RPBE ΔSCF on r²SCAN+rVV10 geometries run on bare Ru(0001), surface Ru atom (bonded to 9 Ru, and to N, Co and C of the adsorbate; level with the adsorbate-free surface's top heavy atom) beside intact adsorbed Co(CO)3(NO), coverage 0.99 per nm² (remark: its lab check passed, but had no case like this; partly dissociated, with a bond stretched by over 18%) finished: core-level Ru 3d5/2 binding energy (from the Fermi level, calibrated to one measured line) = 279.89 eV, core-level Ru 3d5/2 binding-energy shift (relative to the substrate's own line) = -0.11 eV